With r2SCAN+rVV10, we obtain for triclinic Sr₃As₁₁P₃ in #1 (remark: without LO-TO splitting) an ω_max(Γ) of 368 cm⁻¹. Calculations on cubic NaCdSb in #216 with r²SCAN yield a V/N of 26.9 Å3/atom.